Calculations on niobium metal (space group No. 229) with PBEsol + non-self-consistent spin-orbit coupling on rescaled r2SCAN geometries (remark: not checked against measurements) yield a bulk ballistic conductance per area at 300 K (along [001]) of 1.97 ×10¹⁵ S/m². Calculations on Mo$_3$Al (space group No. 223) with r²SCAN (remark: not checked against measurements) yield a bulk ballistic conductance per area at 300 K (along [1-21]) of 0.520 ×10¹⁵ S/m². Calculations on cobalt (space group No. 194) with RPBE on rescaled PBEsol geometries (remark: not checked against measurements) yield a bulk ballistic conductance per area at 300 K (along [2-1-10]) of 1.07 ×10¹⁵ S/m². Calculations on rhodium metal (space group No. 225) with r²SCAN (remark: not checked against measurements) yield a bulk ballistic conductance per area at 300 K (along [1-21]) of 2.31 ×10¹⁵ S/m². With PBEsol + non-self-consistent spin-orbit coupling on rescaled r2SCAN geometries, we obtain for platinum silicide (space group No. 62) (remark: not checked against measurements) a bulk ballistic conductance per area at 300 K (along [010]) of 0.407 ×10¹⁵ S/m². Calculations on iridium (space group No. 225) with RPBE on rescaled r2SCAN geometries (remark: not checked against measurements) yield a bulk ballistic conductance per area at 300 K (along [1-10]) of 1.99 ×10¹⁵ S/m². With PBEsol on rescaled r2SCAN geometries, we obtain for niobium arsenide (space group No. 109) (remark: not checked against measurements) a bulk ballistic conductance per area at 300 K (along [100]) of 0.0543 ×10¹⁵ S/m². Calculations on NiAl (space group Pm-3m) with RPBE on rescaled r2SCAN geometries (remark: not checked against measurements) yield a bulk ballistic conductance per area at 300 K (along [10-1]) of 0.997 ×10¹⁵ S/m².